First-principles data

Gd2MgGe2 (P4/mbm, No. 127) | r2SCAN meta-GGA | shear modulus: 57 GPa | Young's modulus: 137 GPa
TiTaGaC (R3m, No. 160) | r2SCAN meta-GGA | shear modulus: 128 GPa | Young's modulus: 312 GPa
B2 GdMg (Pm-3m) | DFT (PBE) | shear modulus: 20 GPa | Young's modulus: 51 GPa
chalcopyrite LiGaTe2 | r2SCAN meta-GGA | shear modulus: 15 GPa | Young's modulus: 38 GPa